Simulation summary

Sn3TeO4Br2 (Amm2) by HSE06 => mass per unit volume 5.885 g/cm3, average nearest-neighbour interatomic distance 2.346 Å, length of lattice vector a 5.511 Å, unit-cell edge length b 5.528 Å, c-axis lattice parameter 13.11 Å, mean interatomic distance between tin and its 4 nearest neighbouring atoms 2.396 Å
Ba2Zr3O8 (C2/m), neutral Li interstitial, 26-atom cell by r2SCAN => maximum host-atom displacement 0.229 Å
LaScRu₂O₆ (R3, No. 146) by PBEsol => net magnetization 0.20 μB per atom
HfTiSnS₆ (Cm, No. 8), nanosheet, 1 monolayer by HSE06+D3(BJ) => conduction band minimum below the vacuum level 5.45 eV
double perovskite LiLa₂ReO₆ (010), 8.5 Å slab by HSE06 => valence band maximum below the vacuum level 5.27 eV
Ba₂Au₄AgSi₃ (P4̄m2, No. 115) by WC => DOS within ~0.4 eV of EF 0.411 states/eV per atom
Sn₃Se₄ (110) (C2/m, No. 12), 3.8 Å slab by PBEsol => valence band maximum below the vacuum level 4.90 eV
MnFe₃Ni₈ (C2, No. 5), substitutional zinc on the iron site (next to 12 Ni), substituted fraction x = 1/12 by PBEsol => DOS within ~0.4 eV of EF 0.979 states/eV per atom, spin polarization P close to the Fermi level -35.58 %, total spin magnetic moment of the cell 61.74 μB, highest spin moment of any atom 3.130 μB
La5PAs4 (Immm), (100) surface, 4.3 Å film by HSE03+SOC => calculated band gap 1.28 eV
LaYSc₆ (P6̄m2, No. 187), substitutional zirconium on the scandium site (site 2 of 2), doped with 16.7% zirconium by LDA => DOS within ~0.4 eV of EF 1.658 states/eV per atom
Sc₃GaO, (110)-oriented film, slab thickness of about 13 Å, surface indexed in the ordered cell by LDA => work function 3.13 eV
Ca₂CuF₈ (100) (C2/m, No. 12), 4.4 Å slab by SevenNet-0+D3(BJ) (machine-learned potential) => surface energy σ 0.75 J/m2
δ-Al3Ni2 (P-3m1) by WC => DOS within ~0.4 eV of EF 0.287 states/eV per atom
NdY₃S₆ (100) (P2₁/m, No. 11), 10.3 Å slab by PBEsol => valence band maximum below the vacuum level 5.24 eV
VPt₂Se₄Te₂ (C2/m, No. 12), substitutional sulfur on the tellurium site, substituted fraction x = 1/6 by vdW-DF2 (remark: doubtful: it includes the strain energy of another functional's geometry) => substitution energy E_sub -0.73 eV
MgCuAgI₄ (I4̄, No. 82) by r2SCAN => bulk modulus K 17 GPa